Computed values

acetylacetonate species RhO(acac) adsorbed on the (211) face of rhodium, acac: acetylacetonate
functional: rev-vdW-DF2
shortest bond from adsorbate Rh to surface Rh: 2.59 angstrom
d(C_ads–Rh_surf), shortest: 2.19 angstrom
d(O_ads–Rh_surf), shortest: 1.99 angstrom
longest intra-adsorbate C-C bond length: 1.51 angstrom
longest carbon-oxygen bond length in the adsorbate: 1.32 angstrom
longest rhodium-oxygen bond length in the adsorbate: 2.14 angstrom